Computed values

| crystal | symmetry | system | method | remark | result |
|---|---|---|---|---|---|
| rock-salt hafnium nitride | Fm-3m | (0 0 1) slab, d_slab = 9.0 Å | PW91 | doubtful: it includes the strain energy of another functional's geometry | surface formation energy 1.49 J m-2 |
| trigonal ordered WS0.5Se1.5 | P3m1 | neutral S antisite on the W site (S_W) (next to 3 S and 3 Se), 24-atom host supercell, chemical potentials taken from the elemental phases | MACE-MPA-0 (machine-learned potential) | doubtful: it includes the strain energy of another functional's geometry | energy of formation 5.22 eV |
| monoclinic YSc2In3N6 | C2/m | (1 0 0) slab, d_slab = 4.9 Å | DFT-PBEsol | - | calculated band-gap energy 0.00 eV |
| fcc palladium | - | (1 1 0) slab, d_slab = 9.8 Å | DFT-PBE | - | electronic DOS in a window of about ±0.2 eV centered on the Fermi energy 2.350 states/eV per atom |